Simulation summary

According to RPBE, orthorhombic ScGe2 (Cmcm) (remark: not checked against measurements) has a (ħω_p,a)² of 27.8 eV², a (ħω_p,b)² of 19.1 eV² and a squared Drude plasma frequency (ħω_p)² along c of 40.2 eV². At the DFT (PBEsol) level, Sc3MgRu2 (P4/mmm) (remark: not checked against measurements) shows a (ħω_p,a)² of 20.4 eV² and a squared Drude plasma frequency (ħω_p)² along c of 24.9 eV². According to RPBE, D022 Al3Ta (I4/mmm) (Strukturbericht D0_22) (remark: not checked against measurements) has a (ħω_p,a)² of 3.65 eV² and a squared Drude plasma frequency (ħω_p)² along c of 4.25 eV². At the r2SCAN meta-GGA level, YRh2Si2 (I4/mmm) (remark: not checked against measurements) shows a (ħω_p,a)² of 13.7 eV² and a squared Drude plasma frequency (ħω_p)² along c of 28.4 eV². At the RPBE level, CuBe (Pm-3m) (remark: not checked against measurements) shows a squared free-carrier (Drude) plasma energy of 86.1 eV².